{"formula": "Fe4Cu2PtNi", "sg": "Amm2", "xc": "DFT-r2SCAN", "calculated band gap [eV]": 0.00}
{"formula": "ordered Mg0.75Cd0.25O", "sg": "C2/m", "case": "(010) slab, 4.6 Å slab", "xc": "DFT-PBEsol", "remark": "doubtful: the gap is so narrow that the bands may be crossed or inverted", "calculated band gap [eV]": 0.06}
{"formula": "rock-salt AgCl", "sg": "Fm-3m", "case": "(001) surface, 10.9 Å film", "experiment": "bulk AgCl (NaCl structure, Fm-3m): band gap = 3.25 eV (indirect, at low temperature)", "xc": "HSE06@PBE", "calculated band gap [eV]": 2.58}
{"formula": "ScTlSe2", "sg": "R-3m", "case": "(11-20) slab, 5.9 Å slab", "xc": "DFT-PBEsol", "calculated band gap [eV]": 0.56}
{"formula": "Mn2Fe3", "case": "(100) thin film, t_film ≈ 10 Å, surface ∥ parent {211}_cubic, outermost Mn → Cr", "xc": "PW91", "remark": "doubtful", "calculated band gap [eV]": 0.00}
{"formula": "ordered Ge0.5Si0.5O2", "sg": "C222_1", "case": "(110) slab, 5.1 Å slab", "xc": "DFT-HSE06", "calculated band gap [eV]": 5.94}
{"formula": "Cd8SSeTe6", "sg": "Pmm2", "xc": "DFT-PBE", "calculated band gap [eV]": 0.41}
{"formula": "ordered Sn0.5Ge0.5", "sg": "F-43m", "case": "(110) slab, 6.6 Å layer with hydrogen surface passivation", "xc": "DFT-PBE", "calculated band gap [eV]": 0.86}